| formula | system | functional | remark | ΔEB(Sb 3d5/2) relative to Sb bound to 3 Br in SbBr3(g) [eV] |
|---|---|---|---|---|
| low-cristobalite SiO2 (101) facet terminated by single silanols at 4.9/nm² | Sb atom (in Br2Sb; bonded to 2 Br, and to O of the surface) of the adsorbed product of the step O-H* + SbBr3 → O-SbBr2* + HBr, adsorbate coverage of 0.61 per nm² | PBEsol ΔSCF on r2SCAN+rVV10 geometries | not checked against measurements; the product may have lower forms; less sure, as electrons probably drifted into a level that the hole pulls down | -0.78 |